| compound | symmetry | case | measured | theory | remark | result |
|---|---|---|---|---|---|---|
| CdHg2SeTe2 | P3m1 | under +5.4% shear between [1-100] and [11-20] | - | DFT (PBE) | - | minimum optical phonon frequency ω_min at the Γ point (imaginary modes negative) 19.76 cm^-1 |
| intermetallic AgCuRu | P3m1 | same cell size and shape as AgCuAl | - | LDA (VWN) | - | electronic density of states near the Fermi level (within about 0.2 eV) 1.022 states/eV per atom; Fermi velocity averaged over the Fermi surface 3.541 10⁵ m/s |
| lithium vanadium oxide (Li8VO6) | R-3 | - | - | DFT (PBEsol) | - | V/N 8 Å^3/atom |
| ordered Hf0.5Ti0.5O2 | P4/mmm | - | - | DFT (PBEsol) | - | V/N 10 Å^3/atom |
| gallium aluminum nitride (Ga5AlN6) | P3m1 | (0001) biaxial strain, ε = +2.4% | - | DFT (PBE) | - | calculated VBM–CBM gap 1.7 eV |
| In4GaScN6 | Cm | - | - | GFN1-xTB (tight binding) | - | incompressibility 79 GPa |
| intermetallic Fe2Ni | Fd-3m | - | - | DFT (PBE) | doubtful | spin polarization around the Fermi energy -26.66 %; total energy with respect to the I4/mmm structure 198.8 meV per atom |
| rock-salt ZrN | Fm-3m | -2.4% uniaxial strain along [110] | unstrained ZrN (B1, Fm-3m): density 7.3 g/cm³ (X-ray) | DFT (PBEsol) | - | calculated density 7.483 g/cm^3; average distance from each atom to its closest neighbor 2.263 Å; min. N–1NN distance 2.263 Å; longest N bond length in the first coordination shell 2.281 Å; mean transverse normal strain 0.719 % |